First-principles data

formula  symmetry  functional  result
rhombohedral RbLi2Au2Sb2  R-3m  r2SCAN+rVV10  electron occupation of the 4p subshell per rubidium atom 6.0; occupied Rb 4p band center relative to the Fermi level -11.73 eV; electron occupation of the 5d subshell per gold atom 9.7; occupied Au 5d band center relative to the Fermi level -4.39 eV; electron occupation of the 5s subshell per antimony atom 1.7; occupied Sb 5s band center relative to the Fermi level -9.02 eV
rhombohedral Mg2B  R-3m  r2SCAN meta-GGA  electron occupation of the 2p subshell per boron atom 3.0; occupied B 2p band center relative to the Fermi level -4.16 eV